Calculated properties

With DFT-r2SCAN, we obtain for YbZnSbF (P4/nmm) a lowest photon energy hν with α ≥ 10 μm⁻¹ of 2.586 eV, a R(589 nm) of 33.03 %, a refractive index at a wavelength of 589 nm of 3.703, an extinction coefficient k at 589 nm of 0.022, a refractive index at a wavelength of 193 nm of 0.569 and an extinction coefficient k at 193 nm of 1.952.
Calculations on K2PdBr3Cl (Amm2) with DD-r2SCANH yield a lowest photon energy hν with α ≥ 10 μm⁻¹ of 5.638 eV, a R(589 nm) of 6.613 %, a refractive index at a wavelength of 589 nm of 1.692, an extinction coefficient k at 589 nm of 0.000, a refractive index at a wavelength of 193 nm of 1.766 and an extinction coefficient k at 193 nm of 0.761.
With TASK, we obtain for selenium trioxide (P-42_1c) (external pressure of 6 GPa) a theoretical VBM–CBM gap of 3.6 eV.
Calculations on TiVO4 (Pmc2_1) (+1.5% (001) biaxial strain) with DFT-PBEsol yield a cell length a of 3.837 angstrom, a b-axis length of 8.844 angstrom, a unit-cell edge length c of 5.791 angstrom, a ρ_calc of 2.751 g/cm3, a mean distance to the closest neighbouring atom of 1.825 angstrom and a minimum first-shell coordination distance d_min of V of 1.755 angstrom.
With rVV10, we obtain for YScN2 (C2/m) (remark: doubtful: the gap is so narrow that the bands may be crossed or inverted) a theoretical direct gap Eg,dir of 0.626 eV.
With HSEsol, we obtain for NbPtAg3Pd (C2/m) a theoretical VBM–CBM gap of 0.0 eV.
Calculations on ordered In0.5Al0.5Sb (P-4m2) (external pressure of 2 GPa) with PBE0@PBE yield a theoretical direct gap Eg,dir of 1.982 eV.
Calculations on ordered AgCuAl0.5In0.5GaSe2Te2 (C2) with DFT-r2SCAN yield a cell volume per atom of 27 Å3/atom.
Calculations on CuPo (F-43m) with RPA@r2SCAN yield a ΔEf of 0.1 eV atom⁻¹.
Calculations on MgHfTiO5 (Cmc21) (+2.4% biaxial strain in the (001) plane, other dimensions held) with DFT-r2SCAN yield a theoretical direct gap Eg,dir of 3.616 eV.
Calculations on CaBi2GeO6 (R3) (in the CaBi2NbO6 lattice) with DFT-PBEsol yield a theoretical direct gap Eg,dir of 2.560 eV.
Calculations on gallium(II) sulfide (P-3m1) with HSE06+D3 yield a theoretical VBM–CBM gap of 2.5 eV. When GaS (phase not stated) is measured, the band gap is 2.5 eV (indirect, bulk).
With BEEF-vdW, we obtain for ScHf5N6 (C2/m) (external pressure of 4 GPa) a density of electronic states g(E) within roughly 0.4 eV on either side of the Fermi level of 0.271 states/eV per atom.
Calculations on SrVF6 (Fm-3m) (in the SrMoF6 lattice) with DFT-PBEsol yield a mean distance to the closest neighbouring atom of 1.937 angstrom and a mean distance between the vanadium site and the 6 closest atoms of 1.859 angstrom.
With DFT-HSE06, we obtain for sodium chloride (R3m) a theoretical VBM–CBM gap of 6.2 eV. In experiments on NaCl (phase not stated), the band gap is 9.0 eV (84 K).
With DFT-r2SCAN, we obtain for ReMoPSb3 (Cm) a cell volume per atom of 19 Å3/atom.